Simulation summary

Calculations on Ti2ZrB6 (R-3m) with GGA-PBE yield a mixing energy relative to TiB2 and ZrB2 in the P6/mmm structure of 40.98 meV/atom.